When the Σ7 (111) twist grain boundary in fcc Ir is calculated with PBEsol with spin–orbit coupling + Landauer transport (remark: the same calculation in r2SCAN missed its lab check; may not be converged), the area-specific resistance is 0.506 fΩ m², the mean electron reflectance is 47.9 % and the Landauer conductance per unit cross-sectional area is 0.9461 ×10¹⁵ S/m².